Calculated properties

Calculations on layered hexagonal GaN co-doped with 4.17 cat% Li and 4.17 cat% P, held flat (fully relaxed Ga44Li2P2N48 supercell, one special quasi-random structure) with r²SCAN+rVV10 yield an effective CN of N of 3.4 and an average bond distance of N to its bonded neighbors of 1.903 Å.